* Zr₂AgIn (I4/mmm), magnesium incorporated on the indium sublattice, site fraction 1/8: PBEsol energy of substitution 0.96 eV
* K₂PbSeTe (P1̄), germanium incorporated on the lead sublattice, site fraction 1/6: LDA (remark: doubtful: it includes the strain energy of another functional's geometry) energy of substitution 0.20 eV
* RbSn₂Br₅ (Fmmm), sodium incorporated on the rubidium sublattice, site fraction 1/4: SOGGA11 (remark: doubtful: it includes the strain energy of another functional's geometry) energy of substitution 0.80 eV
* Ba₅V₅O₁₄ (P3̄m1), fluorine incorporated on the oxygen sublattice (2-fold site), site fraction 1/14: LDA (remark: doubtful: it includes the strain energy of another functional's geometry) energy of substitution 0.44 eV
* Zn2SiO4 (I-42d), In substituting for Zn, 1 in 12: r2SCAN energy of substitution 1.84 eV
* CV₂ (P3̄m1), indium incorporated on the vanadium sublattice, site fraction 1/18: mBEEF (remark: doubtful: it includes the strain energy of another functional's geometry) energy of substitution 3.45 eV
* ordered HfGe₀.₅Si₀.₅O₄ (Cmm2), indium incorporated on the silicon sublattice, site fraction 1/4: r2SCAN energy of substitution 4.61 eV
* IrCo2NiAl4 (R-3m), Zn substituting for Al (next to 6 Al, 4 Co, 3 Ir and 1 Ni), 1 in 16: SOGGA (remark: doubtful: it includes the strain energy of another functional's geometry) energy of substitution 1.18 eV